Computed values

compound & symmetry & case & method & remark & work function φ [eV] & expt. \\
\hline
(100) Pd$_{2}$AuGa$_{2}$ surface & P4/mbm & 10.7 Å film & PBEsol & - & 4.90 & - \\
TaW$_{3}$ & - & (010) slab, about 9 Å thick ({110} on the underlying cubic axes) & PBEsol & - & 4.76 & - \\
(11$\bar{2}$0) RuCu surface & P$\bar{6}$m2 & 3.9 Å film & SOGGA & - & 4.42 & - \\
RuIr$_{2}$Co$_{2}$ & - & (0001) slab, about 10 Å thick (on the ordered crystal's own axes) & PBEsol & - & 5.54 & - \\
(0001) Mg$_{4}$PdZn$_{2}$ surface & R$\bar{3}$m & 14.4 Å film & BEEF-vdW & - & 3.59 & - \\
CaPtAl & Pbcm & (010) surface, 11.3 Å film & rev-vdW-DF2 & - & 3.58 & - \\
(111) AuCu3-type YbTl$_{3}$ surface & - & 8.2 Å film & HSEsol & - & 3.63 & - \\
(110) Ti$_{3}$Al$_{7}$ surface & C2/m & 7.5 Å film & SCAN+rVV10 & - & 4.14 & - \\
(100) Rb$_{3}$O$_{4}$F surface & I4/mmm & 6.1 Å film & HSE06 & - & 4.09 & - \\
(001) Sc$_{5}$CN$_{4}$ surface & I4/m & 6.7 Å film & rev-vdW-DF2 & - & 4.32 & - \\
(001) EuPtGe surface & P2$_{1}$3 & 9.7 Å film & r2SCAN & - & 3.64 & - \\
WMo4Si3 & I4/mcm & (101) surface, 4.4 Å film & PBEsol & - & 4.55 & - \\
Au2Cu2SnSb & I4mm & (100) surface, 8.3 Å film & HSE06 & - & 4.47 & - \\
Pt4Cu5Ge & P-1 & (100) surface, 8.5 Å film & r2SCAN+rVV10+SOC & - & 4.98 & - \\
(100) SrTaIr surface & P4/nmm & 11.3 Å film & MVS & - & 3.15 & - \\
(10$\bar{1}$0) Y$_{6}$MnAs$_{2}$ surface & P$\bar{6}$2m & 13.5 Å film & HSE06 & doubtful & 2.95 & - \\
Pd7SnP2 & Fmmm & (110) surface, 4.0 Å film & r2SCAN+D3(BJ) & - & 4.66 & - \\
Fe$_{3}$Ga$_{2}$ & - & (10$\bar{1}$1) slab, about 8 Å thick, with Cu for the outermost Fe & r2SCAN & doubtful & 4.58 & - \\
KAgF3 & Pnma & (001) surface, 12.0 Å film & PBEsol & doubtful: the cells may differ in a second way, such as a distortion that only some of them made, so their differences needn't come from the stated change & 6.07 & - \\
Pt7Sn3 & C2/m & (100) surface, 7.6 Å film & r2SCAN & - & 4.62 & - \\
(001) Hf$_{5}$NbRu$_{6}$ surface & Immm & 20.3 Å film & PBEsol & - & 4.32 & - \\
Nb$_{4}$VC$_{5}$ & - & (110) slab, about 9 Å thick ({321} on the underlying cubic axes), with Ta for the outermost Nb & r2SCAN & - & 3.70 & - \\
(100) Y$_{5}$PtS$_{4}$ surface & I4/mmm & 3.9 Å film & HSE06 & - & 3.01 & - \\
Nb (niobium metal) & Cccm & (001) surface plane, 4.8 Å film & PBEsol & - & 4.46 & Nb (bcc, Im-3m): work function 4.02 eV (single crystal, (001) face) \\